At the LAK with a full core hole on r²SCAN geometries level, an O atom (neighbours Ga at 1.83 Å (which has 4 O), Ga at 1.86 Å (4 O), Ga at 1.92 Å (5 O)) in amorphous phase of In-Ga-Zn-O with 2:3:1 cation stoichiometry (defect-free, quenched sample 8, 1 eV broadening, energy scale calibrated to ZnO's measured peak) (remark: such values missed their lab check; a learned potential made the glass) shows an oxygen K-edge photoabsorption onset (defined by σ reaching 0.25 Mb) of 533.11 eV, an E$_{centroid}$ (O K-edge XAS, 528–548 eV) of 539.01 eV, an E$_{peak}$ (O K-edge XAS, peak 1 of 2) of 537.8 eV and a photon energy of O K-edge absorption peak 2 of 2 of 542.9 eV. At the r²SCAN+rVV10//rev-vdW-DF2 level, the elementary step SiClI$_{2}$* → SiI$_{2}$* + Cl* at the Si/Ti-terminated (0001) surface of Ti$_{5}$Si$_{3}$ (remark: not checked against measurements; run without spin, with rev-vdW-DF2's change with spin added; the program warned about an electronic state) shows a reaction energy for separately adsorbed reactants and products of -1.50 eV. At the HSE06 (partly with r²SCAN force constants) + T-matrix level, tin at the hafnium position ($\mathrm{Sn_{Hf}}$) in baddeleyite-type HfO$_{2}$ (charge -2) (remark: not checked against measurements; the defect's scattering is probably a little low; a charged defect's resonance can depend on the cell's size; the host's anharmonic force constants fit less well than usual) shows a lowest resonant phonon-scattering frequency, sharp or broad, from the scattering phase shifts of 6.7 THz. At the HSE06-D3(BJ)//r²SCAN+rVV10 level, the reaction CH3(g) + H* → CH4(g) (abstraction by a radical) at a surface Si atom on hydrogen-passivated silicon (111) surface (1.15 nm² cell) (remark: not checked against measurements) shows an E$_{ads}$ of the unreacted molecule (negative = bound) of -0.12 eV, a reaction energy with both reactants and products at infinite separation of -1.32 eV, a reaction energy from separated reactants to adsorbed products, before desorption of -1.45 eV and an energy required to desorb the gaseous product of 0.13 eV.